α-yttrium trialuminide (10-10) was studied in r²SCAN, where its work function Φ equals 3.3 eV.

TiWB (151) (space group Cmcm, orthorhombic) was studied in r²SCAN, where its work function Φ equals 3.8 eV.

β-iron monoboride (211) was studied in r²SCAN, where its work function Φ equals 4.8 eV. When FeB (Pnma) is measured, the work function is 3.6 eV.

Zr5Al3C (11-22) (space group P63/mcm, hexagonal) was studied in r²SCAN, where its work function Φ equals 3.6 eV.

Within r²SCAN, La2Cu4Zn5 (110) (space group Fmmm, orthorhombic) is found to have a work function Φ of 3.4 eV.

Zr3Mn4Ge4 (011) (space group Immm, orthorhombic) was studied in r²SCAN, where its work function Φ equals 3.4 eV.

Ta5Ga3 (101) (space group I4/mcm, tetragonal) was studied in r²SCAN, where its work function Φ equals 4.3 eV.

BaSr2Au2 (10-1) (space group P21/m, monoclinic) was studied in r²SCAN, where its work function Φ equals 2.6 eV.

The (010) surface of Ba(O2)2 (space group C2/c) was studied in r²SCAN, where its work function Φ equals 4.6 eV.

Zr2Zn (102) (space group I4/mmm, tetragonal) was studied in r²SCAN, where its work function Φ equals 3.7 eV.

YRu2Al10 (010) (space group Cmcm, orthorhombic) was studied in r²SCAN, where its work function Φ equals 4.4 eV.

Within r²SCAN, NdMg4Ga2 (201) (space group P42/mnm, tetragonal) is found to have a work function Φ of 3.6 eV.

Within r²SCAN, V6Mo (21-30) (space group R-3, rhombohedral) is found to have a work function Φ of 4.0 eV.

Within r²SCAN, Au3Cd (110) (space group Pm-3m, cubic) is found to have a work function Φ of 4.7 eV.

Mn6Co6Ga3Ge (11-26) (space group R-3m, rhombohedral) was studied in r²SCAN, where its work function Φ equals 4.2 eV.

Within r²SCAN, the (01-12) surface of Pt3GaB (space group R32) is found to have a work function Φ of 5.0 eV.

Within r²SCAN, the (111) surface of L12 Fe3Ga (space group Pm-3m) is found to have a work function Φ of 4.7 eV.

orthorhombic tungsten phosphide (102) was studied in PBEsol, where its work function Φ equals 4.9 eV.

Within r²SCAN, Zr2NiCu (10-1) (space group P21/m, monoclinic) (spin polarization neglected) is found to have a work function Φ of 3.6 eV.

The (041) surface of Zr4N (space group Cmce) was studied in r²SCAN, where its work function Φ equals 3.8 eV.

RbIn2As2 (11-1) (space group C2/m, monoclinic) was studied in r2SCAN+rVV10, where its work function Φ equals 3.7 eV.

Within r²SCAN, LaMg2P2 (10-11) (space group P-3m1, trigonal) is found to have a work function Φ of 2.3 eV.

Within r²SCAN, Ta4FeGa (001) (space group P4/mcc, tetragonal) is found to have a work function Φ of 4.4 eV.

The (10-12) surface of Ge2Te3 (space group P-31m) was studied in r2SCAN+D4, where its work function Φ equals 4.8 eV.